DFT results

wurtzite GaN (P63mc), Cd on Ga's site next to Sn on Ga's site, charge +1, spin 1/2, about Cs symmetry, nucleus: Ga with 4 N at 1.93 to 1.95 Å, 1.95 Å from the atom with the most spin by PBEsol on HSE06 geometries -> ⁶⁹Ga quadrupole coupling constant 9.97 MHz, atomic spin population (Voronoi partitioning) 0.000 electrons